Computed values

| formula | symmetry | system | functional | result |
|---|---|---|---|---|
| BaPd2P4 | I4/mmm | - | DFT-r2SCAN | reflectance at 450 nm 27 %; reflectance at 550 nm 37 %; reflectance at 633 nm 39 %; reflectance at 650 nm 40 % |
| Co3MnS4 | P-43m, #215 | - | DFT-r2SCAN | volume magnetization μ_0M 0.30 T |
| needle-like strontium hafnium selenide | - | - | r2SCAN+rVV10 | effective mass of holes in the a direction 0.27 m_0; hole effective mass along [010] 0.44 m_0; m_h* along c 1.2 m_0 |
| Cu5AlSi | Cmcm | - | DFT-r2SCAN | L* 82; CIELAB a* 4; colour coordinate b* 1; chroma in the CIE L*a*b* colour space 4 |
| MnGeOS | Pbca, #61 | - | DFT-r2SCAN | magnitude of C_Q(Ge) 65.5 MHz; highest Ge NQR frequency 10.8 MHz; O-site V_zz -8.74 ×10²¹ V/m²; O quadrupolar asymmetry parameter η_Q 0.79; magnitude of C_Q(O) 5.41 MHz; highest O NQR frequency 1.48 MHz |
| UNi2Ru | P4/mmm | - | DFT-r2SCAN | L* 78; CIELAB a* 3; colour coordinate b* -6; chroma in the CIE L*a*b* colour space 7 |
| LaNiGeSi2 | I4mm, #107 | - | DFT-r2SCAN | electron occupation of the 5d subshell per lanthanum atom 2.3; E_F-referenced center of mass of the occupied La 5d partial DOS -3.70 eV; electron occupation of the 4f subshell per lanthanum atom 0.3; E_F-referenced center of mass of the occupied La 4f partial DOS -1.94 eV; electron occupation of the 3d subshell per nickel atom 8.9; E_F-referenced center of mass of the occupied Ni 3d partial DOS -2.82 eV |
| MgRuSi4 | I4/mcm, #140 | 99Ru Mössbauer spectrum | DFT-r2SCAN | δ(Ru) relative to metallic Ru -0.22 mm/s; Ru quadrupole coupling constant 0.16 mm/s; Ru-site V_zz 2.06 ×10²¹ V/m²; Ru quadrupolar asymmetry parameter η_Q 0.00 |